DFT results

Crystal; Symmetry; Method; Calculated band gap [eV]; measured
monoclinic CdLi2S4Sn; No. 12; HSE06; 2.72; CdLi2S4Sn (Pmn21): optical gap = 3.26 eV (diffuse-reflectance spectroscopy)